First-principles data

- a Ge dangling bond (backed by three Ge) with N in place of the Ge near the interface of Al2O3 on Ge(001), 0.5 Å into the Ge from interface 2, the lower (001) face of Ge against Al2O3: r²SCAN (remark: one site in one model; not checked against measurements) passivation reaction energy (negative if exothermic) exchanging atoms with N2 molecules and Ge (Fermi level at mid-gap of Ge) 0.66 eV